DFT results

Q: What does DFT-LDA give for HfSnS4 (P-3m1)?
A: The volume per atom is 21 Å³ per atom.

Task: estimate the MS0 result for CaSb2 (Cmcm) (remark: doubtful: it includes the strain energy of another functional's geometry).
Answer: formation energy per atom -0.6 eV/atom